Simulation summary

With r2SCAN+rVV10 shifted to the HSE06 gap, we obtain for AgPbBiCl6 (P-31c) a real part of the refractive index at 589 nm with the electric field perpendicular to c of 2.17 and a refractive index along the c axis at 589 nm of 2.15.
Calculations on disodium dimolybdate (Cmce) with r2SCAN shifted to the HSE06 gap yield a refractive index for 589 nm light polarised parallel to the a-axis of 2.05, an index of refraction along b at a wavelength of 589 nm of 1.94 and a refractive index along the c axis at 589 nm of 2.05.
With r2SCAN shifted to the HSE06 gap with spin–orbit coupling, we obtain for LiBi2Cl7 (P-1) a n(589 nm) at 29° from the a axis of 2.15, a n(589 nm) at 41° from c of 2.19 and a refractive index at 589 nm for light polarized at 14° to b of 2.23.
Calculations on K2SbCl3F2 (P212121) with r2SCAN shifted to the HSE06 gap yield a refractive index for 589 nm light polarised parallel to the a-axis of 1.68, an index of refraction along b at a wavelength of 589 nm of 1.79 and a refractive index along the c axis at 589 nm of 1.79.
Calculations on Cs2Sc2Sb2O7 (P-3m1) with r2SCAN shifted to the HSE06 gap yield a real part of the refractive index at 589 nm with the electric field perpendicular to c of 1.82 and a refractive index along the c axis at 589 nm of 1.78.
With r2SCAN+rVV10 shifted to the HSE06 gap, we obtain for C14H19BrO4 (P21) a n(589 nm) at 43° from the a axis of 1.62, a n(589 nm) at 28° from c of 1.65 and an index of refraction along b at a wavelength of 589 nm of 1.68.
With r2SCAN shifted to the HSE06 gap, we obtain for GaTaO4 (Pbcn) a refractive index for 589 nm light polarised parallel to the a-axis of 2.21, an index of refraction along b at a wavelength of 589 nm of 2.15 and a refractive index along the c axis at 589 nm of 2.16.
Calculations on C12H16Cl2O3S (P-1) with r2SCAN+rVV10 shifted to the HSE06 gap yield a n(589 nm) at 18° from the a axis of 1.59, a n(589 nm) at 27° from c of 1.75 and a refractive index at 589 nm for light polarized at 27° to b of 1.82.
With r2SCAN+U shifted to the HSE06 gap, we obtain for MgMnV4O12 (P1) a n(589 nm) at 24° from c of 2.52, a n(589 nm) at 26° from the a axis of 2.69 and a refractive index at 589 nm for light polarized at 38° to b of 2.72.
Calculations on AgHg2AlTe4 (I-42m) with r2SCAN+rVV10 shifted to the HSE06 gap yield a real part of the refractive index at 589 nm with the electric field perpendicular to c of 3.71 and a refractive index along the c axis at 589 nm of 3.68.
With r2SCAN+rVV10 shifted to the HSE06 gap, we obtain for Bi4GeSe7 (P-3m1) a real part of the refractive index at 589 nm with the electric field perpendicular to c of 6.23 and a refractive index along the c axis at 589 nm of 5.14.
With r2SCAN+U shifted to the HSE06 gap, we obtain for Li4V(BO3)2 (Pnnm) a refractive index for 589 nm light polarised parallel to the a-axis of 1.71, an index of refraction along b at a wavelength of 589 nm of 1.70 and a refractive index along the c axis at 589 nm of 1.64.
With r2SCAN+rVV10 shifted to the HSE06 gap, we obtain for Tl3AgI5 (P-62c) a real part of the refractive index at 589 nm with the electric field perpendicular to c of 2.65 and a refractive index along the c axis at 589 nm of 2.42.
Calculations on CuPt-ordered GaAlAs2 (R3m) with r2SCAN shifted to the HSE06 gap yield a real part of the refractive index at 589 nm with the electric field perpendicular to c of 3.42 and a refractive index along the c axis at 589 nm of 3.39.
Calculations on indium(II) iodide (Pnna) with r2SCAN+rVV10 shifted to the HSE06 gap yield a refractive index for 589 nm light polarised parallel to the a-axis of 2.46, an index of refraction along b at a wavelength of 589 nm of 2.43 and a refractive index along the c axis at 589 nm of 2.42.
Calculations on C24H38N4NiO4P2S4 (P-1) with r2SCAN+rVV10 shifted to the HSE06 gap yield a n(589 nm) at 41° from the a axis of 1.64, a refractive index at 589 nm for light polarized at 24° to b of 1.77 and a n(589 nm) at 48° from c of 2.05.